First-principles data

Task: estimate the DFT (PBEsol) result for the (111) surface of LaB6 (space group Pm-3m) (9.5 Å film).
Answer: average nearest-neighbor distance 1.828 Å, slab thickness between the outermost nuclei 7.865 Å and shortest interatomic distance d_min 1.615 Å

Q: What does r2SCAN meta-GGA give for a sheet of VBr3?
A: The magnetic moment per atom is 0.50 μB/atom.

Task: estimate the DFT (PBEsol) result for intermetallic RuFe₂Ni₃(110) (space group No. 123) (film 7.1 angstroms in thickness).
Answer: γ_surf 2.74 J m⁻²

Task: estimate the SevenNet-l3i5 (machine-learned potential) result for the (112̄0) face of TiNiSi₄ (titanium nickel silicide) (space group No. 166) (film 7.3 angstroms in thickness).
Answer: γ_surf 1.47 J m⁻²

Q: What does DFT-LDA give for a substitutional Co impurity at the Fe site (Co(Fe)) in FeNbSe₄ (iron niobium selenide) (space group No. 187) (1 in every 4 substituted)?
A: The electronic DOS in a window of about ±0.4 eV centered on the Fermi energy is 0.708 states/eV per atom, the spin polarisation near the Fermi level is -14.08 %, the total spin magnetic moment of the cell is 5.178 μ_B and the largest on-site spin moment is 1.748 μ_B.

Q: What does MACE-MPA-0 (machine-learned potential) give for Ge₃N₁₆Si₉ (space group No. 1)?
A: The incompressibility is 202 GPa.

Task: estimate the PBEsol+D3(BJ) result for Ga₄PSb₃ (space group No. 8) (remark: doubtful: it includes the strain energy of another functional's geometry).
Answer: formation enthalpy -0.11 eV/atom

Task: estimate the HSE06 hybrid DFT result for a neutral S monovacancy (V(S)) in molybdenite (MoS₂) (space group No. 194) (supercell size: 24 atoms).
Answer: calculated largest energy gap near the Fermi level 0.651 eV and calculated highest occupied to lowest unoccupied eigenvalue gap 0.651 eV